Formula	Symmetry	Case	Theory	Energy of formation [eV]
hexagonal SnCu$_3$	P6$_3$/mmc, no. 194	neutral hydrogen in an interstitial position (H$_{i}$), 24-atom cell, Cu-rich	DFT-PBEsol	0.75